First-principles data

* Co3NiSi4 [P21], +3% biaxial strain in the (100) plane: DFT-PBE energy relative to the unstrained cell 20.23 meV/atom, mean in-plane stress, positive in tension 9.474 GPa
* CuPt-ordered Ga<sub>2</sub>PAs [R3m], +1% strain applied along the [11-20] axis: MACE-MPA-0+D3(BJ) (machine-learned potential) energy relative to the unstrained cell 0.716 meV/atom, uniaxial stress, positive in tension 1.062 GPa
* Fe<sub>2</sub>Ni intermetallic [P-3m1], ε<sub>biax</sub> = -3.6% in the (0001) plane, all other strains zero: CHGNet 0.3.0 (machine-learned potential) energy relative to the unstrained cell 19.89 meV/atom, mean in-plane stress, positive in tension -8.955 GPa
* W3MoS8 [P-6m2], -2.25% biaxial strain in the (0001) plane: PBE+D3(BJ) energy relative to the unstrained cell 17.12 meV/atom, mean in-plane stress, positive in tension -7.282 GPa
* Fe<sub>5</sub>Pt<sub>3</sub>Ni<sub>2</sub> intermetallic [P4/mmm], -0.75% strain applied along the [100] axis: PET-OMat-S (machine-learned potential) energy relative to the unstrained cell 0.647 meV/atom, uniaxial stress, positive in tension -2.252 GPa
* HfNb3O8 [Immm], -2% biaxial strain in the (001) plane: MACE-MPA-0 (machine-learned potential) energy relative to the unstrained cell 15.43 meV/atom, mean in-plane stress, positive in tension -10.64 GPa
* SnSi6C7 [R3m], -1.5% uniaxial strain along [1-100]: DFT-PBEsol energy relative to the unstrained cell 3.259 meV/atom, uniaxial stress, positive in tension -6.212 GPa
* CoNi<sub>4</sub>Si<sub>10</sub> (cobalt nickel silicide) [I4/mmm], +2% equibiaxial strain in (001): GFN1-xTB (tight binding) energy relative to the unstrained cell 1.702 meV/atom, mean in-plane stress, positive in tension 0.813 GPa
* rubidium graphite [P6/mmm], ε<sub>biax</sub> = +2% in the (0001) plane, all other strains zero: PET-MAD-S 1.6 (machine-learned potential) energy relative to the unstrained cell 17.31 meV/atom, mean in-plane stress, positive in tension 10.00 GPa
* NiAuSn<sub>6</sub>Bi<sub>2</sub> intermetallic [C2], -1.5% equibiaxial strain in (010): PET-OMat-S (machine-learned potential) energy relative to the unstrained cell 3.497 meV/atom, mean in-plane stress, positive in tension -1.445 GPa
* Lu<sub>2</sub>CdS<sub>4</sub> thiospinel, -1.6% equibiaxial strain in (001): MACE-MPA-0 (machine-learned potential) energy relative to the unstrained cell 2.844 meV/atom, mean in-plane stress, positive in tension -1.141 GPa
* zinc aluminate spinel, -0.8% strain applied along the [001] axis: MACE-MPA-0 (machine-learned potential) energy relative to the unstrained cell 0.339 meV/atom, uniaxial stress, positive in tension -1.379 GPa
* CsK<sub>2</sub> intermetallic [P6<sub>3</sub>/mmc], -3% equibiaxial strain in (0001): DFT (LDA) (remark: doubtful) energy relative to the unstrained cell 5.202 meV/atom
* tetragonal perovskite SZO, -1% strain applied along the [110] axis: DFT-PBE energy relative to the unstrained cell 1.036 meV/atom, uniaxial stress, positive in tension -2.363 GPa
* Hf<sub>3</sub>Zr intermetallic [Pmm2], +1.2% equibiaxial strain in (010): PET-OMat-S (machine-learned potential) energy relative to the unstrained cell 3.893 meV/atom, mean in-plane stress, positive in tension 2.276 GPa
* Al<sub>2</sub>AsSb [R3m], +2% strain applied along the [11-20] axis: DFT (r2SCAN) energy relative to the unstrained cell 3.046 meV/atom, uniaxial stress, positive in tension 1.858 GPa